Computed values

A surface Al atom (bonded to 3 O, and to Cl of the adsorbate; 0.6 Å above the adsorbate-free surface's top heavy atom; one of 3 alike) beside reacted PCl3 (split into P (on O) and 3 × Cl (on Al)) on clean α-Al₂O₃(0001) slab (θ = 0.73 nm⁻²) was studied in r2SCAN ΔSCF on r2SCAN+rVV10 geometries (remark: its lab check passed, but had no case like this; other products may be lower), where its ΔBE(Al 2p3/2) vs. the substrate peak equals 0.10 eV, its initial-state term of ΔE_B(Al 2p3/2) relative to the substrate line equals -0.17 eV and its ΔBE_final(Al 2p3/2) vs. substrate peak equals 0.27 eV.